Ta2N (tantalum heminitride) (P-3m1), randomly distributed O_N substitutional defects, 12.1 per 100 lattice sites, or 36% of the N sites
functional: PBEsol
remark: a cell changed shape, which a film might not allow
density of states at the Fermi level: 0.42 states/(eV atom)

amorphous SiO2 with 4.1 OH per 100 Å² of surface, reaction O-H* + Ru(PhEt)(Et-chd) → O-Ru(PhEt)(Et-chd·H)* (Ru(PhEt)(Et-chd) = (1-ethyl-1,4-cyclohexadiene)(ethylbenzene)ruthenium) at a full inhibitor layer of bis(dimethylamino)dimethylsilane (bound by SiMe2(NMe2)2 + H* → SiC4H12N* + C2H7N; 2.1 per nm²), less one molecule per cell,, 1.45 nm² cell
functional: rev-vdW-DF2//r²SCAN+rVV10
remark: not checked against measurements; a spectator ligand has slipped on or left its metal; one patch of a glass that a learned potential made; the reference layer relaxed to a lower form; the slab has a lower form
transition-state energy (relative to the separated reactants): 0.94 eV
activation barrier (from the adsorbed state): 1.91 eV
shift of the transition-state energy by the inhibitor (inhibited less uninhibited surface, each at its best site): 1.58 eV